clean Ru(0001) surface, reaction Ru(C6H6)(chd) → Ru(chd)* + C6H6* (Ru(C6H6)(chd) = (benzene)(1,3-cyclohexadiene)ruthenium), surface cell area 1.01 nm² / rev-vdW-DF2//r2SCAN+rVV10 (remark: not checked against measurements) / reaction energy with the products still adsorbed, referenced to the separated reactants: -3.57 eV
methylated a-SiO2 slab modeling SiOCH, bearing 2.8 Si-CH3 groups and 1.4 OH groups per nm², reaction [C8H18O3P]* + Ru(tmm)(CO)3 → [C8H18O3P]Ru(tmm)(CO)2* + CO (Ru(tmm)(CO)3 = tricarbonyl(trimethylenemethane)ruthenium) at a full inhibitor layer of octylphosphonic acid (bound by OctPO3H2 + OH* → PC8H18O3* + H2O; 0.7 per nm²), surface cell area 1.45 nm² / rev-vdW-DF2//r2SCAN+rVV10 (remark: not checked against measurements; one patch of a glass that a learned potential made; the separated products may be too high; the slab may have a lower form) / net reaction energy with reactants and products at infinite separation: 1.25 eV
bare Mo(110), reaction NH2* → NH* + H* (ligand's decomposition on a metal; following NH3 → NH2* + H), 1.12 nm² cell / r2SCAN+rVV10 (remark: not checked against measurements) / ΔE_rxn: -0.96 eV / reaction energy for forming the product at the most favourable site found: -1.05 eV
the reaction cyclo[CCCH(O)CHCHCH]* → CHCHCHCCCHO* on Ir(211) / optB88-vdW//rev-vdW-DF2 (remark: not checked against measurements) / energy change of the surface reaction, each species adsorbed on its own: -0.36 eV